Simulation summary

crystal & symmetry & system & functional & result \\
\hline
TaW₃N₆ & P6₃/mcm, no. 193 & - & r²SCAN & shear modulus G 193 GPa; tensile modulus 469 GPa \\
Ta₄S & P4/nmm, no. 129 & - & r²SCAN & formation energy from the elements -0.41 eV/atom \\
BiPtTe & P2₁3, no. 198 & - & r²SCAN & shear modulus G 38 GPa; tensile modulus 100 GPa \\
(101̄7)-oriented BaAlC surface & R3̄m, no. 166 & - & r2SCAN+rVV10 & specific surface energy 0.75 J/m² \\
Cu₆PtO₈ & Immm, no. 71 & - & r2SCAN+U & volumetric mass density 6.77 g/cc; signed distance to the hull of all other phases (positive above) 73 meV per atom; DOS at the Fermi level 0.17 per eV per atom \\
CsNi32Al22Te2 & P4/mmm & - & r²SCAN & average surface energy of the equilibrium crystal shape 0.62 J/m²; area fraction of the dominant facet family in the Wulff shape 75 %; flatness of the minimum-surface-energy crystal shape 5.8; elongation of the Wulff polyhedron 1; Wulff shape sphericity Ψ 0.56; energy of formation of a 5 nm nanocrystal -0.466 eV/atom \\
KGaSiTe4 & P4/nbm & - & r2SCAN+rVV10 & calculated energy gap 0.75 eV \\
FeCo2Si3 & Pnma & - & r²SCAN & average volume per atom 11.6 Å³ per atom \\
MgBe₂Te₃ & Cmc2₁, no. 36 & - & HSE & calculated energy gap 3.14 eV \\
BaLaMgRuO6 & I-4 & - & r²SCAN & formation energy from the elements -2.65 eV/atom \\
ZnGa₂Ge₂Te₂S & P3̄m1, no. 164 & neutral missing zinc atom (VZn), at the Zn-rich extreme & r2SCAN+rVV10 & formation energy 2.49 eV \\
Ti₁₄V₈SiCH₃Se₄₂ & R3, no. 146 & - & r2SCAN+rVV10 & average volume per atom 22.1 Å³ per atom \\
K₃CaY₃Sc₆Ni₆Bi₈Se₃ & P3m1, no. 156 & - & r2SCAN+rVV10 & formation energy from the elements -0.91 eV/atom \\
Mn2AsTe & I-42d & - & r²SCAN & incompressibility 51 GPa \\
Heusler Ru₂NbGa & - & - & r²SCAN & formation energy from the elements -0.59 eV/atom \\
HfMo₆S₁₄Cl₁₂ & P3̄m1, no. 164 & - & r2SCAN+D4 & magnetic moment 0.00 μB per atom \\